{"formula": "reaction Ru(acac)* + H* → Ru* + Hacac* on Ru(10-11)", "case": "Hacac: acetylacetone (enol), acac: acetylacetonate", "xc": "rev-vdW-DF2", "remark": "this method missed its lab check; close to its periodic image, so may depend on the cell's size; the saddle is only one stage's, and another may be higher; DFT didn't follow the whole path", "energy barrier measured from the isolated adsorbed reactants [eV]": 1.58}
{"formula": "step in which adsorbed CHCHCHCCHCHC and adsorbed O react to give adsorbed CCHCHCCHCHC and adsorbed OH on Rh(211)", "xc": "r2SCAN+rVV10//rev-vdW-DF2", "remark": "the same calculation in rev-vdW-DF2 missed its lab check; the slab's lower magnetic state isn't used", "energy barrier measured from the isolated adsorbed reactants [eV]": 1.47}
{"formula": "step in which adsorbed C2H4 and adsorbed O react to give adsorbed CH2CH and adsorbed OH on Mo(111)", "xc": "r2SCAN+rVV10//rev-vdW-DF2", "remark": "the same calculation in rev-vdW-DF2 missed its lab check", "energy barrier measured from the isolated adsorbed reactants [eV]": 1.19}
{"formula": "surface step Si2H6* + F* → SiH3SiH2* + HF* on an Ir(111) slab carrying 7.8 preadsorbed F atoms per nm²", "case": "slab area 1.03 × 10⁻¹⁴ cm² per cell", "xc": "optB88-vdW//rev-vdW-DF2", "remark": "the same calculation in rev-vdW-DF2 missed its lab check on clean surfaces' barriers; an adsorbed state may be short-lived; only a state on top of the layer, and a chemisorbed one may have been missed; it may split as it lands; only an estimate, as no saddle converged; a reactant or product has no intact minimum; the top lies below the separated reactants or products", "energy barrier measured from the isolated adsorbed reactants [eV]": -0.66}